First-principles data

[r2SCAN+rVV10] LiMgSb in P63mc, No. 186: calculated EP at the smallest direct gap = 6.61 eV, calculated absorption onset relative to the band gap = 0.69 eV
[r²SCAN] CsSrBiO3 in P3, No. 143: volume per atom = 22.7 Å3/atom
[HSE06] hexagonal La2O2S in P-3m1, No. 164: calculated energy band gap = 4.13 eV
[r2SCAN+D4] AlSiCN in P3m1, No. 156: theoretical density = 3.26 g/cm^3, decomposition energy (negative if stable) = 39 meV/atom